formula & symmetry & functional & Cs2IrClBr5–Rb2IrClBr5 mixing energy (I4mm endmembers as reference) [meV/atom] \\
\hline
CsRbIrClBr5 & #44 & PET-OMat-S (machine-learned potential) & 1.940 \\